Computed values

We ran PBEsol on PtS (P42/mmc) (+3% uniaxial strain along [001], other dimensions held) and found that its strain-induced change in total energy is 15.69 meV/atom and its applied uniaxial stress (σ > 0 for tension) is 9.105 GPa.

We ran PET-MAD-S 1.6 (machine-learned potential) on tetragonal rutile SnO$_{2}$ (+2.25% biaxial strain in (001), no Poisson relaxation) and found that its strain-induced change in total energy is 14.73 meV/atom and its average in-plane stress (tensile positive) is 8.126 GPa.

We ran PBE on antifluorite Be$_{2}$C ((001) plane strained biaxially by -1.6%) and found that its strain-induced change in total energy is 7.424 meV/atom and its average in-plane stress (tensile positive) is -9.950 GPa.

When CaCN$_{2}$ (R-3m, #166) ((0001) plane strained biaxially by +0.75%) is calculated with WC, the strain-induced change in total energy is 0.552 meV/atom and the average in-plane stress (tensile positive) is 0.816 GPa.

When Mg$_{3}$ZnO$_{4}$ (I4/mmm, #139) ((001) plane strained biaxially by +2.4%) is calculated with PBE, the strain-induced change in total energy is 8.193 meV/atom and the average in-plane stress (tensile positive) is 5.624 GPa.

When ZnTe (F-43m, #216) ((111) plane strained biaxially by +1%) is calculated with RPBE, the strain-induced change in total energy is 1.583 meV/atom and the average in-plane stress (tensile positive) is 0.804 GPa.

When anatase TiO2 (I41/amd) (+3% biaxial strain in the (110) plane) is calculated with PET-MAD-S 1.6 (machine-learned potential), the strain-induced change in total energy is 13.00 meV/atom and the average in-plane stress (tensile positive) is 6.100 GPa.

When NaTaN$_{2}$ (R-3m, #166) ((11-20) plane strained biaxially by -0.8%) is calculated with PET-OMAD-S (machine-learned potential), the strain-induced change in total energy is 1.534 meV/atom and the average in-plane stress (tensile positive) is -2.589 GPa.

When antifluorite Li$_{2}$Se (Fm-3m, #225) ((111) plane strained biaxially by +1%) is calculated with PET-OMat-S (machine-learned potential), the strain-induced change in total energy is 0.902 meV/atom and the average in-plane stress (tensile positive) is 0.754 GPa.

When LiBC (P63/mmc) (+0.5% uniaxial strain along [1-100]) is calculated with PBE, the strain-induced change in total energy is 0.328 meV/atom and the applied uniaxial stress (σ > 0 for tension) is 3.093 GPa.

We ran PBE on rock-salt LiF ((111) plane strained biaxially by -0.5%) and found that its strain-induced change in total energy is 0.182 meV/atom and its average in-plane stress (tensile positive) is -0.676 GPa.

We ran PET-MAD-S 1.6 (machine-learned potential) on A-type La$_{2}$O$_{3}$ (under uniaxial strain of +1% in the [11-20] direction, other dimensions fixed) and found that its strain-induced change in total energy is 0.969 meV/atom and its applied uniaxial stress (σ > 0 for tension) is 1.874 GPa.

We ran PET-OMAD-S+D3(BJ) (machine-learned potential) on AlBNAs (R3m, #160) (-3% uniaxial strain parallel to [0001]) and found that its strain-induced change in total energy is 10.93 meV/atom and its applied uniaxial stress (σ > 0 for tension) is -9.988 GPa.

We ran Tersoff (force field) on Ge$_{2}$Si (I4$_{1}$/amd, #141) ((001) plane strained biaxially by +2%) and found that its strain-induced change in total energy is 8.052 meV/atom and its average in-plane stress (tensile positive) is 2.898 GPa.

We ran r2SCAN on zinc-blende ZnSe ((001) plane strained biaxially by +2%) and found that its strain-induced change in total energy is 4.591 meV/atom and its average in-plane stress (tensile positive) is 1.532 GPa.

We ran PBE on GeSi3 (P-4m2) (+3.6% biaxial strain in the (110) plane, other dimensions held) and found that its strain-induced change in total energy is 30.50 meV/atom and its average in-plane stress (tensile positive) is 5.911 GPa.

When BN (P-6m2, #187) ((0001) plane strained biaxially by -1.5%) is calculated with rev-vdW-DF2, the strain-induced change in total energy is 14.05 meV/atom and the average in-plane stress (tensile positive) is -17.41 GPa.

When zinc-blende AlP (strained +2.4% in shear between [110] and [001]) is calculated with GFN1-xTB (tight binding), the strain-induced change in total energy is 1.865 meV/atom and the stress in shear is 1.166 GPa.

When γ-Mg$_{2}$GeO$_{4}$ ((001) plane strained biaxially by +2.25%) is calculated with PET-MAD-S 1.6 (machine-learned potential), the strain-induced change in total energy is 9.253 meV/atom and the average in-plane stress (tensile positive) is 6.333 GPa.

We ran PET-OMat-S (machine-learned potential) on Pd (Fm-3m) (-1.2% uniaxial strain along [001]) and found that its strain-induced change in total energy is 0.297 meV/atom and its applied uniaxial stress (σ > 0 for tension) is -0.505 GPa.

We ran GFN1-xTB (tight binding) on fcc Ir (Fm-3m) (+1.5% biaxial strain in the (001) plane) and found that its strain-induced change in total energy is 7.736 meV/atom and its average in-plane stress (tensile positive) is 5.147 GPa.

When fluorite CdF2 (Fm-3m) (+2.4% biaxial strain in the (001) plane, other dimensions held) is calculated with PET-OMAD-S (machine-learned potential), the strain-induced change in total energy is 11.15 meV/atom and the average in-plane stress (tensile positive) is 5.431 GPa.

We ran PBEsol on wurtzite BP (P6$_{3}$mc, #186) (-3.6% biaxial strain in (11-20), no Poisson relaxation) and found that its strain-induced change in total energy is 47.12 meV/atom and its average in-plane stress (tensile positive) is -19.45 GPa.

We ran PET-OMat-S (machine-learned potential) on GaAlP$_{2}$ (P3m1, #156) (+2% uniaxial strain parallel to [0001]) and found that its strain-induced change in total energy is 4.030 meV/atom and its applied uniaxial stress (σ > 0 for tension) is 3.099 GPa.